| Crystal | Case | Theory | Remark | ¹⁷O NMR quadrupolar coupling parameter C_Q [MHz] |
|---|---|---|---|---|
| low-density a-InGaZnO₄ (ρ = 5.53 g/cm³) | O atom (bonded to 1 Ga and 2 Zn; 3.95 Å from the defect) at an O vacancy (charge +2; the missing O was bonded to 2 In and 1 Ga; nearest metals In at 2.2 Å, Ga at 2.3 Å, In at 2.4 Å, In at 3.3 Å and Ga at 3.6 Å) | LAK on r2SCAN geometries | such values missed their lab check; a learned potential made the glass | 4.12 |